DFT results

single absorbed water molecule (intact H₂O or 2 OH) in bulk amorphous In-Ga oxide, In:Ga = 3:1
functional: DFT-r2SCAN
remark: a learned potential made the glass; not checked against measurements, and a related check on crystals missed
spread (standard deviation) across near-void sites of the two-hydroxyl energy relative to the whole molecule: 0.43 eV